Computed values

formula; case; method; remark; ²H quadrupole coupling constant C_Q [MHz]; η (EFG)
InGaZnO4 with an amorphous structure; "H atom (neighbours Zn at 1.72 Å (which has 3 O), In at 1.91 Å (4 O); nearest O at 2.50 and 2.55 Å) at an O vacancy holding two H (charge 0; as two H on metals; the missing O was bonded to 3 In and 1 Zn; nearest metals In at 1.8 Å, Zn at 2.0 Å, In at 2.2 Å, In at 2.6 Å and Ga at 3.5 Å)"; DFT (r2SCAN); "such values missed their lab check, which had only other elements; a learned potential made the glass; includes a lasting rearrangement of the glass; the sign means little, as η is near 1"; -0.036; 0.95
amorphous phase of In-Ga-Zn-O with 3:1:1 cation stoichiometry; "H atom (of a hydroxyl; nearest O at 0.974 and 2.00 Å; its O has Ga at 1.90 Å (which has 4 O), Zn at 2.00 Å (4 O)) at interstitial H (charge -1; as a hydroxyl; nearest metals Ga at 2.4 Å, Zn at 2.7 Å, Ga at 2.8 Å, Zn at 2.8 Å and Zn at 3.0 Å)"; HSE06 on r2SCAN geometries; "such values missed their lab check, which had only other elements; a learned potential made the glass; it may ionize in a larger cell; metals trap two of the electrons, and in HSE06 such forms are almost never as stable as charge +1; includes a lasting rearrangement of the glass"; 0.271; 0.05
amorphous In-Zn mixed oxide with a molar In-to-Zn ratio of 1:3; "H atom (neighbours Zn at 1.64 Å (which has 3 O), Zn at 1.68 Å (2 O), Zn at 2.14 Å (4 O); nearest O at 2.50 and 2.55 Å) at an O vacancy holding one H (charge -1; as H on metal; the missing O was bonded to 1 In and 3 Zn; nearest metals Zn at 1.5 Å, Zn at 1.8 Å, In at 2.0 Å, Zn at 2.5 Å and Zn at 3.1 Å)"; LAK on r2SCAN geometries; "such values missed their lab check, which had only other elements; a learned potential made the glass; it may ionize in a larger cell; metals trap two of the electrons, and in HSE06 such forms are almost never as stable as charge +1"; 0.058; 0.80
amorphous phase of In-Ga-Zn-O with 1:1:2 cation stoichiometry; "H atom (of a hydroxyl; nearest O at 0.986 and 1.91 Å; its O has Ga at 2.07 Å (which has 5 O), In at 2.21 Å (6 O), In at 2.46 Å (5 O)) at interstitial H (charge -1; as a hydroxyl; nearest metals Ga at 2.5 Å, In at 2.7 Å, Ga at 2.8 Å, In at 3.0 Å and Zn at 3.1 Å)"; HSE06 on r2SCAN geometries; "such values missed their lab check, which had only other elements; a learned potential made the glass; the structure isn't a minimum in HSE06; metals trap two of the electrons, and in HSE06 such forms are almost never as stable as charge +1; includes a lasting rearrangement of the glass"; 0.236; 0.04
amorphous Ga-Zn mixed oxide with a molar Ga-to-Zn ratio of 1:1; "H atom (neighbours Zn at 1.65 Å (which has 3 O), Zn at 1.89 Å (4 O); nearest O at 2.54 and 2.69 Å) at interstitial H (charge -1; as H on metal; nearest metals Zn at 1.7 Å, Zn at 1.9 Å, Ga at 2.4 Å, Ga at 3.2 Å and Zn at 3.3 Å)"; HSE06 on r2SCAN geometries; "such values missed their lab check, which had only other elements; a learned potential made the glass; usually not the lowest form at this charge"; 0.048; 0.47
amorphous phase of In-Ga-Zn-O with 4:2:3 cation stoichiometry; "H atom (neighbours In at 1.83 Å (which has 5 O), In at 2.14 Å (5 O); nearest O at 2.48 and 2.49 Å) at interstitial H (charge -1; as H on metal; nearest metals In at 1.8 Å, In at 2.1 Å, Zn at 2.5 Å, Ga at 2.5 Å and Zn at 3.2 Å)"; DFT (r2SCAN); "such values missed their lab check, which had only other elements; a learned potential made the glass; usually not the lowest form at this charge"; 0.060; 0.02
amorphous phase of In-Ga-Zn-O with 1:3:6 cation stoichiometry; "H atom (neighbours In at 1.76 Å (which has 4 O), Zn at 1.93 Å (3 O); nearest O at 2.41 and 2.43 Å) at an O vacancy holding one H (charge -1; as H on metal; the missing O was bonded to 2 In, 1 Ga and 1 Zn; nearest metals In at 2.0 Å, Zn at 2.0 Å, Ga at 2.5 Å, In at 2.6 Å and Zn at 3.1 Å)"; HSE06 on r2SCAN geometries; "such values missed their lab check, which had only other elements; a learned potential made the glass; the structure isn't a minimum in HSE06; metals trap two of the electrons, and in HSE06 such forms are almost never as stable as charge +1; includes a lasting rearrangement of the glass"; 0.063; 0.10
amorphous phase of In-Ga-Zn-O with 1:4:1 cation stoichiometry; "H atom (neighbours Ga at 1.62 Å (which has 3 O), Ga at 2.15 Å (2 O); nearest O at 2.58 and 2.76 Å) at an O vacancy holding one H (charge -1; as H on metal; the missing O was bonded to 3 Ga; nearest metals Ga at 1.8 Å, Ga at 2.2 Å, Ga at 2.4 Å, Ga at 2.8 Å and Zn at 3.2 Å)"; LAK on r2SCAN geometries; "such values missed their lab check, which had only other elements; a learned potential made the glass; it may ionize in a larger cell; metals trap two of the electrons, and in HSE06 such forms are almost never as stable as charge +1"; 0.062; 0.28